Simulation summary

AgFr2Cl7 in I4/mmm | r²SCAN+rVV10 | field gradient's asymmetry (Fr) 0.00
GaAs, complex formed by a Ga antisite on the As site and a Se atom occupying an As lattice site | HSE06 (remark: shallow levels aren't counted) | highest stable charge 1 e | lowest stable charge -1 e